[HISS] missing O atom with N added, near the boundary of amorphous SiO2 on amorphous InGaZnO4 (model 2), 6.6 Å from interface 1 on the amorphous InGaZnO4 side (remark: one site in one model; a nearby site is lower; a lower state of another sort isn't counted; includes a wider rearrangement of the stack; not checked against measurements): binding energy (positive if bound) relative to a free N atom (charge +1 before and after) = 4.97 eV